Calculated properties

monoclinic ordered Sn2Se0.5S2.5 [Pm, #6]
functional: HSE12s
remark: doubtful: it includes the strain energy of another functional's geometry
excess enthalpy over a mechanical mixture of R-3m Sn2Se3 and R-3m Sn2S3: -0.318 meV/atom